DFT results

| Compound | Space group | Method | Result |
|---|---|---|---|
| Co3Hf2GeSi3 | #38 | rSCAN | calculated band-gap energy 0.0 eV |
| rutile HfO2 | #136 | r2SCAN | reciprocal of the direction-averaged inverse hole effective mass 1.927 m_e |